| Crystal | System | Theory | Remark | Result |
|---|---|---|---|---|
| Si(111) slab with a single H atom adsorbed on every top-layer atom | band of the antisymmetric Hf-Cl stretch of Cl bonded to Hf (2 modes per cell) at the reacting site after the step Si-H* + HfCl4 → Si-HfCl3* + HCl, slab model with a cell area of 1.2 nm² | DFT (PBEsol) | not checked against measurements; the product may have lower forms; rough, from few k-points | in-plane IR intensity per cell (x + y) 180 km/mol |
| α-cristobalite SiO2(101) slab bearing 4.9 single silanols (≡Si-OH) per square nanometer of surface | band of the bend of OH bonded to Si (the higher in wavenumber of 2 such; one mode per cell) at the reacting site before the step O-SiH2I* + H2O → O-SiH2(OH)* + HI (earlier: SiH2I2 binds at O-H and loses I as HI), slab model with a cell area of 1.6 nm² | r2SCAN+rVV10 | not checked against measurements | surface-normal component of the infrared intensity per cell 93 km/mol |